{"compound": "CaRhPd6", "space_group": "P6_3/mmc", "method": "r²SCAN", "magnetic moment [Bohr magnetons per atom]": 0.28}
{"compound": "Al6CrO12", "space_group": "R-3", "method": "r²SCAN+rVV10", "atomic volume [Å³ per atom]": 8.7}
{"compound": "Cs2Sb2TeSe3", "space_group": "P-1", "method": "HSE", "calculated lowest direct bandgap [eV]": 2.01, "calculated energy gap including spin-orbit interaction [eV]": 1.91}
{"compound": "La31SnO32Se8S16", "space_group": "Pmm2", "method": "r²SCAN", "atomic volume [Å³ per atom]": 20.5}
{"compound": "Cd3(BO3)2", "space_group": "R-3c", "method": "HSE", "calculated lowest direct bandgap [eV]": 3.43, "calculated energy gap including spin-orbit interaction [eV]": 3.30}
{"compound": "Cs2MgHg2S4", "space_group": "Ibam", "system": "phosphorus replacing sulfur", "method": "the study of a defect (r²SCAN+rVV10, along one configuration coordinate)", "room-temperature linewidth of the acceptor emission band [eV]": 0.47, "Huang–Rhys parameter S of the defect center": 38.4}
{"compound": "Rb5Ba3WSb3O16", "space_group": "P1", "system": "neutral O vacancy", "method": "r²SCAN", "net magnetic moment of the vacancy supercell relative to the pristine supercell [μ_B]": 0.00}
{"compound": "Co4AlB4", "space_group": "Immm", "method": "r²SCAN", "remark": "the magnetic order is undecided", "magnetic moment [Bohr magnetons per atom]": 0.00}
{"compound": "Zn3MoO6", "space_group": "P-42_1m", "system": "(0 0 1) surface", "method": "r²SCAN+rVV10", "E_vac − E_VBM (semilocal DFT) [eV]": 9.32, "EA (semi-local DFT) [eV]": 7.26}
{"compound": "Gd8Ta7WO32", "space_group": "C2", "method": "r²SCAN", "density [g/cm^3]": 8.83, "energy relative to competing phases [meV per atom]": 8, "cohesive energy [eV per atom]": 7.33}
{"compound": "Y3AsS3", "space_group": "I4_132", "method": "HSE", "calculated Eg [eV]": 1.35}
{"compound": "RbBa2YTe4", "space_group": "Cmmm", "system": "vacant tellurium site", "method": "r²SCAN+rVV10, against HSE06's band edges", "donor level below the CBM [eV]": 0.07, "deepest defect level measured from the nearest band edge [eV]": 0.87}
{"compound": "Tl2Mg12Zn12Te13Se13", "space_group": "P1", "system": "(2 -1 1) surface", "method": "r²SCAN", "surface formation energy [J m-2]": 0.47}
{"compound": "Ba10CuB5N12", "space_group": "C2/m", "method": "r²SCAN", "optical dielectric constant calculated with r2SCAN": 5.12}
{"compound": "BaTe", "space_group": "R-3m", "method": "r²SCAN+rVV10", "energy relative to competing phases [meV per atom]": 38}
{"compound": "Na7Li", "space_group": "Fm-3m", "method": "r²SCAN", "atomic volume [Å³ per atom]": 35.6}